Formula; Space group; Case; Functional; Remark; Result
monoclinic Ga2O3; -; Tc atom occupying a Ga lattice site, Ga site surrounded by 6 O atoms averaging 2.00 Å away, m_tot(q = +3) = 1 μB, m_tot(q = +2) = 2 μB, q = +3 not in its ground-state configuration; r2SCAN meta-GGA; "one charge would lose its carrier to a band; the host also self-traps holes; from an extrapolated curve; such barriers missed their lab check, and real ones can be far lower"; Marcus capture barrier (hole capture at charge +2) 0.34 eV
amorphous SiO2 of low density; -; one CO2 molecule, at one cell's bottleneck, in a ring of 9 Si and 9 O atoms, centred 2.34 Å from the nearest atom of the undisturbed glass, closest contact C to O 2.56 Å; transition-state theory on r2SCAN+rVV10; "not checked against measurements; the glass is a bond-switching model; uncertain by an order of magnitude or more; a real film may be far more permeable"; "log10 of the permeability in mol/(m s Pa) (that cell's, dilute gas, 200 °C) -19.8; log10 of the permeability in mol/(m s Pa) (that cell's, dilute gas, 400 °C) -18.4; log10 of the permeability in mol/(m s Pa) (that cell's, dilute gas, 900 °C) -16.9"
rutile TiO2 supercell (8 formula units) with 3 Ga and 3 Ta substituting for Ti atoms; -; one fully relaxed SQS cell, Imm2, axes of the ideal rutile cell, a ≤ b; r2SCAN+rVV10; "this method missed its lab check; undoped rutile TiO2 comes out much too soft"; "soft-mode frequency along a 66 cm-1; soft-mode frequency along b 66 cm-1; soft-mode frequency along c 274 cm-1; soft-mode share of the ionic permittivity along a 0.12; soft-mode share of the ionic permittivity along b 0.12; soft-mode share of the ionic permittivity along c 0.12"
N-decorated O vacancy near the interface of amorphous HfO2 on amorphous InGaZn4O7; -; d_int = 1.0 Å (in a-HfO2, from interface #1); r2SCAN meta-GGA; "one site in one model; not checked against measurements"; binding energy (positive if bound) relative to a free N atom (charge 0 before and after) 5.28 eV
BH2OH(ads) on Mo(110); -; -; rev-vdW-DF2; -; "zero-point energy change on adsorption 0.01 eV; net Bader charge on the adsorbate -0.66 e; work function change on adsorption (one adsorbate per 1.12 nm²) -0.31 eV; highest harmonic wavenumber of the adsorbate 3595 cm-1"
gaseous ZnEt(iBu); -; name: ethyl(isobutyl)zinc; ωB97X-D3(BJ); -; "Hirshfeld charge on the Zn atom 0.47 e; Hirshfeld charge on the ethyl ligand -0.25 e; Hirshfeld charge on the isobutyl ligand -0.22 e"
(0001) surface of β-Si3N4 with NH2 and NH coverages of 6.0 and 6.0 nm⁻²; -; "C atom (in C6H15O3Si; bonded to 3 H and C; one of 3 alike) of the adsorbed product of the step N-H* + Si(OEt)4 → N-Si(OEt)3* + EtOH, 0.67 nm⁻² coverage"; r2SCAN ΔSCF on r2SCAN+rVV10 geometries; "not checked against measurements; the product may have lower forms"; "core-level C 1s binding-energy shift (relative to C bonded to 3 H and C in gaseous Si(OEt)4) -1.10 eV; initial-state part of the C 1s shift (relative to C bonded to 3 H and C in gaseous Si(OEt)4) -0.18 eV; final-state (screening) part of the C 1s shift (relative to C bonded to 3 H and C in gaseous Si(OEt)4) -0.92 eV"
gas-phase dissociative ionization e⁻ + BH(OMe) → BH⁺ + OCH3 + 2 e⁻; -; -; CCSD(T)//ωB97X-D3(BJ); not checked against measurements; thermochemical threshold energy at 0 K 14.77 eV
Si0.5Ge0.5(100)-(2×1), with one H on each dimer atom; -; etch step (*Si)2(*SiH)GeH + HCl(g) → (*Si)2GeHCl + *SiH2 (HCl breaking the Ge-Si dimer bond), at a site where one Ge atom starts bonded to H at 1.54, Si at 2.40, Si at 2.41, Si at 2.44 Å, 1.22 nm² cell; r2SCAN+rVV10; one random arrangement of the alloy; "length of the new Ge-Cl bond in the product 2.18 Å; length of the new Si-H bond in the product 1.48 Å"
Cu adatom on free-standing monolayer 2H-MoTe2; -; -; HSE06 hybrid DFT; -; "most stable charge with Fermi level in mid gap 1 e; highest stable charge 1 e; lowest stable charge -1 e"
rutile-phase TiO2; -; (110) film clamped to the lattice of WO2, space group Imma; r2SCAN+rVV10; not checked against measurements; "share of O in the valence band edge 0.93; share of Ti in the valence band edge 0.07; share of Ti in the conduction band edge 0.93; share of O in the conduction band edge 0.07"
hydroxylated α-Al2O3(0001) surface with 15.3 bridging OH groups per nm²; -; band of the O-H stretch of OH bonded to Hf (one mode per cell) at the reacting site after the step O-HfCl3* + H2O → O-HfCl2(OH)* + HCl (earlier: HfCl4 binds at O-H and loses Cl as HCl), in-plane cell area of 1.4 nm²; r2SCAN+rVV10; "not checked against measurements; the product may have lower forms"; infrared intensity (per cell, field normal to the surface) 43 km/mol
single Sc atom on freestanding pristine monolayer PtS2 in the 1T phase; -; -; HSE06+rVV10 on r2SCAN+rVV10 geometries; not checked against measurements; barrier to pass through the sheet from its deepest site 2.25 eV
Ta; Im-3m; Sb on Ta's site at the coherent twin boundary on (112), after sliding sideways from the ideal structure; RPBE on r2SCAN geometries; "not checked against measurements; the reference site may not be converged"; segregation energy (on the site nearest the fault plane, negative if bound) -0.116 eV
the reaction Ru(Me-amd)* → Ru* + Me-amd* on Ru/Si-terminated CsCl-type RuSi(110); -; Me-amd: N,N'-dimethylacetamidinate; rev-vdW-DF2; this method missed its lab check; activation barrier from the adsorbed reactant 0.66 eV
gas-phase ligand exchange between BCl3 and SiH(CH3)3 to form BHCl2 and SiCl(CH3)3; -; -; PBE0-D3(BJ)//ωB97X-D3(BJ); not checked against measurements; activation enthalpy at 298 K (from separated reactants, singlet path) 47.4 kJ/mol
gas-phase reaction InMe2Cl + H2O → InMeCl(OH) + CH4; -; -; ωB97M(2)//PBE0-D3(BJ); not checked against measurements; reaction enthalpy at 298 K -53.7 kJ/mol
neutral Na atom interacting with a neutral Rh atom in vacuum; -; lowest state identified, atoms colliding head-on, vs. initial relative kinetic energy; scalar-relativistic ωB97M-V; not checked against measurements; "distance of closest approach (at 1000 eV) 0.4948 Å; distance of closest approach (at 3000 eV) 0.3266 Å"
electron-attachment-induced cleavage of vapor-phase BFI2 into neutral BFI and the atomic iodine anion; -; -; r2SCAN-D4//ωB97X-D3(BJ); not checked against measurements; thermochemical threshold energy at 0 K 0.28 eV
wurtzite AlN; P63mc; vacancy of N, charge +3, atom: Al with 4 N at 1.83 to 2.20 Å and 3 Al at 2.64 Å, 2.6 Å from the defect; r2SCAN meta-GGA; -; "Bader charge of Al (ground state) 2.37 e; change in the Bader charge of Al (from the perfect crystal) -0.03 e"
gaseous ZnCp2; -; name: bis(cyclopentadienyl)zinc; ωB97M-V//ωB97X-D3(BJ); -; "C 2p share of the orbital emptied by vertical ionization 98 %; root-mean-square radius of the orbital emptied by vertical ionization 2.0 Å"
LaNiO3(001)/wz-AlN(0001)/LaNiO3(001) heterostructure in short circuit with NiO2 electrode termination at both interfaces; -; 8 cation planes thick, cubic perovskite LaNiO3 strained to fit the film, single domain; r2SCAN+rVV10; "this method missed its lab check; an electrode reconstructed; an interface reacted; sensitive to spin; includes any change in the interface's bonding"; "change in the electron barrier on polarization switching (pointing away from the electrode minus toward it) -0.13 eV; change in the electron barrier on polarization switching (pointing away from the electrode minus toward it, scaled to a thick film) -0.13 eV; effective screening length -0.004 Å"
transition state in the aqueous cleavage of the Ti-O bond of Ti(OH)3-OTi(OH)3 (a cluster model of TiO2) by water; -; "3 further explicit waters, in pure water, hydrolysis; at this point: Ti-O breaks"; ωB97M-V/SMD//B3LYP-D4; -; "Ti-O Wiberg bond order (bond to the leaving group) 0.06; intrinsic atomic orbital charge on the central Ti 1.50 e; intrinsic atomic orbital charge on the leaving O -0.76 e"
initially clean Al(110) after adsorption of 8.9 O atoms per nm²; -; surface area of 0.90 nm² per cell; r2SCAN+rVV10; "a rebuilt layer, which a real surface needn't reach; this method missed its lab check on level shifts"; "work function 4.21 eV; change in work function from the unmodified surface 0.04 eV"